Simulation summary

When Rh(cyclo[CCHCHCHCH])(CO)2* on the Rh(100) surface is calculated with rev-vdW-DF2 (remark: an adsorbate's ring lies on the surface, and has nearly left its metal), the shortest bond from adsorbate Rh to surface Rh is 2.56 Å, the shortest bond from adsorbate C to surface Rh is 1.98 Å, the longest Rh-C bond length within the adsorbate is 2.09 Å, the longest C-C bond length within the adsorbate is 1.49 Å and the C-O bond length within the adsorbate is 1.18 Å.